r2SCAN gives recoil-free γ-ray resonance absorption by iridium-193 in Ti<sub>2</sub>MnCoIr<sub>2</sub>Ga<sub>2</sub> (P-4m2, no. 115) a mean isomer shift δ with respect to metallic iridium of 0.71 mm/s.